{"compound": "C4H20Cl6Ir2O6", "space_group": "P-1", "method": "optB86b-vdW", "calculated min. direct gap [eV]": 2.056}
{"compound": "triclinic tetrathiafulvalene (C6H4S4)", "method": "LDA", "calculated min. direct gap [eV]": 1.640}
{"compound": "Hf2PtSe3Te3", "space_group": "Cm", "method": "HSE12", "calculated min. direct gap [eV]": 1.049}
{"compound": "Na2SnS2Te", "space_group": "Imm2", "method": "PBEsol0", "calculated min. direct gap [eV]": 3.069}